{"compound": "BaCa2Si3O9", "space_group": "P-1", "system": "Nd on Ca's site, site 2i at 0.27 0.22 0.49, in the growth that favours it most", "method": "r2SCAN with HSE06 band edges", "formation energy at the VBM for charge state +1 [eV]": -4.03, "formation energy at the VBM for charge state -1 [eV]": 7.54}
{"compound": "β-gallium oxide", "system": "V_O⁰ (on the site with bonds of Ga 1.87, Ga 2.01, Ga 2.08, Ga 2.08 Å), q=0", "method": "RPA+ on r2SCAN's orbitals", "remark": "this method missed its lab check", "defect formation energy (reference: ½ O₂, isolated molecule) [eV]": 5.37}
{"compound": "Pt2ZrIn", "space_group": "Fm-3m", "system": "(110) surface, ending in Pt2ZrIn over Pt2ZrIn", "method": "r2SCAN", "surface relaxation Δz of the outer Pt atoms (relative to the slab center, outward positive) [Å]": -0.18, "surface relaxation Δz of the outer Zr atoms (relative to the slab center, outward positive) [Å]": -0.10, "surface relaxation Δz of the outer In atoms (relative to the slab center, outward positive) [Å]": 0.18}
{"compound": "corundum alumina", "system": "Mnᵢ diffusion, q=+3, unpaired electrons: 2", "method": "r2SCAN", "remark": "If the spin changes on the way, to 4 unpaired electrons, the barrier in r2SCAN could be as low as 2.45 eV; In HSE06 the form with 4 unpaired electrons is 0.11 eV lower, and its own barrier is 2.27 eV", "migration barrier for 3D diffusion [eV]": 3.64}
{"compound": "TiSbS4", "space_group": "P2/m", "method": "r2SCAN+rVV10", "center-to-center distance between adjacent layers in the bulk [Å]": 5.82, "closest interlayer contact distance [Å]": 3.59}
{"compound": "AlN (aluminum nitride)", "system": "Be_Al-Sc_Al", "method": "HSE06", "M_tot (q = +1) [μB]": 2, "M_tot (q = 0) [μB]": 1, "M_tot (q = -1) [μB]": 0}
{"compound": "Sb₈Se₉S₃", "space_group": "#2", "system": "(011̄) slab, terminated by 2 Se, with 2 Se beneath", "method": "r2SCAN+rVV10", "occupied surface-state energy referenced to the valence band top [eV]": 0.12, "scalar surface stress ½ Tr f (positive if tensile) [N/m]": 0.2}
{"compound": "Li₈N₂Te", "space_group": "#109", "system": "S_N", "method": "HSE06", "remark": "further charges may be stable", "(+1/0) level relative to the valence band maximum [eV]": 3.36, "donor ionization energy (+1/0) [eV]": 0.03}
{"compound": "InAl₃Sb₄", "space_group": "#215", "system": "(100) slab, terminated by half a layer of InAl, with 2 Sb beneath, from the bulk band edges", "method": "HSE06", "E_vac − E_CBM [eV]": 3.6}
{"compound": "Magnéli phase V₆O₁₁", "system": "(103) slab, terminated by half a layer of O, with half a layer of O, 2 O and 2 O beneath", "method": "r2SCAN", "γ_surf [J/m²]": 0.9}
{"compound": "Sc6IrO12", "space_group": "R-3", "system": "(11-20) surface, ending in Sc over O", "method": "r2SCAN", "m_loc of the uppermost Ir sites [μB]": 1.07}
{"compound": "BiSb₃Te₆", "space_group": "#166", "system": "Teᵢ diffusion, path: the easiest", "method": "HSE06 on a learned potential's paths", "migration energy barrier [eV]": 0.26}
{"compound": "Sr₅Ga₆O₁₄", "space_group": "#14", "system": "Co_Ga, site 4e at 0.1 0.73 0.74", "method": "r2SCAN with HSE06 band edges", "unpaired electron number in the q = +1 state": 5, "unpaired electron number in the q = 0 state": 4, "unpaired electron number in the q = -1 state": 3}
{"compound": "BeP2", "space_group": "C2/c", "system": "Si on P's site, site 4e at 0 0.56 0.25", "method": "r2SCAN with HSE06 band edges", "acceptor ionization energy (0/-1) [eV]": 0.25, "(0/-1) level's depth below the conduction band minimum [eV]": 1.30}
{"compound": "BiScO3", "space_group": "C2/c", "system": "self-trapped hole", "method": "r2SCAN", "trapping energy [eV]": 0.54, "energy level above the valence band maximum [eV]": 1.54, "structural distortion energy ΔE_dist [eV]": 1.00}
{"compound": "Ag2HgSiS4", "space_group": "I-42m", "system": "F on S's site", "method": "r2SCAN with HSE06 band edges", "(+1/-1) level relative to the valence band maximum [eV]": 1.12, "(+1/-1) level's depth below the conduction band minimum [eV]": 0.41}